crystal & symmetry & case & method & remark & ²⁵Mg isotropic hyperfine coupling constant [MHz] & anisotropic ²⁵Mg hyperfine coupling constant b (A∥ = a + 2b) [MHz] \\
\hline
MgO & Fm-3m & Li on Mg's site next to a vacancy of Mg, charge 0, spin 1/2, about C2v symmetry, nucleus: Mg with 6 O at 2.02 to 2.32 Å, 2.32 Å from the atom with the most spin, mean of 4 alike & DD-PBE0 on HSE06 geometries & the isotropic part lacks core polarization & 0.56 & -0.18 \\